Calculated properties

amorphous SiO2 with 4.1 OH/nm², band of the Si-O stretch of OH bonded to Si (mixed with the bend of OH bonded to Si; motion of the slab's own bonds; the lower in wavenumber of 2 such; one mode per cell) at the reacting site after the step O-H* + O-Ru(EtCp)* → (O)2Ru* + EtCpH (earlier: Ru(EtCp)(dmpd) binds at O-H and loses dmpd as Hdmpd; dmpd = 2,4-dimethylpentadienyl), cell area 1.5 nm² | r2SCAN+rVV10 (remark: one small patch, and a learned potential made the glass; the product may have lower forms) | mean length of the stretching bonds: 1.668 Å | Cartesian force constant between the bond's two atoms (along the bond): 20.2 eV/Å² | share of the named motion in the band: 46 %
β-Si3N4(0001) covered with NH2 (6.0 nm⁻²) and NH (6.0 nm⁻²), band of the symmetric N-H stretch of weakly hydrogen-bonded NH2 bonded to Si (3 modes per cell) at the reacting site before the step N-H* + Si(nPr)(OMe)3 → N-Si(nPr)(OMe)2* + MeOH, cell area 1.5 nm² | PBEsol | mean length of the stretching bonds: 1.023 Å